According to PBEsol ΔSCF on r²SCAN+rVV10 geometries, a surface Zr atom (bonded to 6 O, and to O of the adsorbate; 1.3 Å below the adsorbate-free surface's top heavy atom) beside intact adsorbed EtCOOH on clean m-ZrO2(-111) (adsorbed at a surface density of 0.75 × 10¹⁴ per cm²) (remark: its lab check passed, but had no case like this; at best metastable, as a reacted form is lower; a bond of the surface opens; less sure for a transition metal in a compound) has a Zr 3d5/2 CLS relative to the substrate component of 0.07 eV.